First-principles data

BaYCuSe3 (space group Cmcm)
functional: DFT (r2SCAN)
density: 5.62 g/cm³
energy above competing phases: -60 meV/atom
cohesive energy: 4.79 eV/atom

Ti5Se4 (space group I4/m, No. 87)
functional: DFT (r2SCAN)
density: 5.55 g/cm³
energy above competing phases: -16 meV/atom
cohesive energy: 4.90 eV/atom
states at Fermi level: 0.48 per eV per atom

Cd3AsCl3 (space group Pm, No. 6)
functional: r2SCAN+rVV10
density: 4.21 g/cm³
energy above competing phases: 71 meV/atom
cohesive energy: 2.47 eV/atom

NaBiO3 (space group R-3c, No. 167), non-spin-polarized
functional: r2SCAN+rVV10
density: 6.47 g/cm³
cohesive energy: 3.73 eV/atom
experimental value: NaBiO3 (R-3): density 6.5 g/cm³ (given as relative density)

NaSr6Nb16O32 (space group Pmm2, No. 25)
functional: DFT (r2SCAN)
density: 5.66 g/cm³
energy above competing phases: 51 meV/atom
cohesive energy: 6.54 eV/atom
states at Fermi level: 0.11 per eV per atom

Sc7Ga(AsO4)8 (space group I-42m, No. 121)
functional: DFT (r2SCAN)
density: 4.54 g/cm³
energy above competing phases: 27 meV/atom
cohesive energy: 5.36 eV/atom

IrPd11Au4Sn12Sb4 (space group Cm)
functional: DFT (r2SCAN)
density: 10.14 g/cm³
energy above competing phases: 35 meV/atom
cohesive energy: 3.98 eV/atom
states at Fermi level: 0.40 per eV per atom

Hf20InC16Sb8 (space group P-3m1)
functional: r2SCAN+rVV10
density: 10.48 g/cm³
cohesive energy: 7.18 eV/atom
states at Fermi level: 0.157 per eV per atom

CaZrSiS2 (space group P4/nmm, No. 129)
functional: DFT (r2SCAN)
density: 3.80 g/cm³
cohesive energy: 5.29 eV/atom
states at Fermi level: 0.086 per eV per atom

PdCu2Zn (space group P4/mmm, No. 123)
functional: DFT (r2SCAN)
density: 9.72 g/cm³
energy above competing phases: 24 meV/atom
cohesive energy: 3.61 eV/atom
states at Fermi level: 0.20 per eV per atom

Ba2Mg4Ni6Cu3 (space group R-3m, No. 166)
functional: DFT (r2SCAN)
density: 5.58 g/cm³
energy above competing phases: 74 meV/atom
cohesive energy: 3.42 eV/atom
states at Fermi level: 0.74 per eV per atom

Mg2MoO4 (space group P4122, No. 91)
functional: r2SCAN+U
density: 4.39 g/cm³
energy above competing phases: 30 meV/atom

Mg2BN2F (space group P-6m2)
functional: r2SCAN+rVV10
density: 2.27 g/cm³
energy above competing phases: 69 meV/atom
cohesive energy: 5.18 eV/atom

PbSn3Nb4O12F4 (space group P1, No. 1)
functional: r2SCAN+rVV10
density: 6.00 g/cm³
energy above competing phases: 13 meV/atom
cohesive energy: 5.86 eV/atom

Ni3V2O8 (space group Pmna, No. 53)
functional: r2SCAN+U
density: 4.85 g/cm³
energy above competing phases: 18 meV/atom
experimental value: Ni3V2O8 (Cmce): density 4.86 g/cm³ (powder, X-ray density, X-ray and neutron diffraction)

Zr3B2CS2 (space group P3m1, No. 156)
functional: DFT (r2SCAN)
density: 4.99 g/cm³
energy above competing phases: 209 meV/atom
cohesive energy: 6.53 eV/atom
states at Fermi level: 0.17 per eV per atom